Calculated properties

CrTeSe4 (P2/m)
functional: r2SCAN+rVV10
E_exfol: 20.25 meV/Å²

Co8(PO4)4BrF3 (P1)
functional: r2SCAN+U
remark: the magnetic order is undecided
magnetic moment: 0.0 μ_B/atom